Simulation summary

## Sm2TlTe(331) in Fm-3m
r²SCAN results
E_surf: 0.5 J/m^2

## Föppl-structure Li2O2
AMSET without the carriers' screening of phonons (r²SCAN's bands fitted to HSE06's, with spin-orbit coupling) results
ratio of POP to total scattering rate for holes in the pristine crystal at T = 600 K: 97 %
AMSET peak σS² along the most favorable axis divided by σS² along the least favorable axis at equal p-type doping and 600 K: 1.1
AMSET best-axis power factor S²σ at optimal hole doping at 600 K: 4.2 μW/(cm K²)
AMSET electrical conductivity at 600 K for a hole concentration of 10¹⁹ cm⁻³: 1 S/cm
AMSET carrier mobility at a p-type doping level of 10¹⁹ cm⁻³ and T = 600 K: 1 cm²/Vs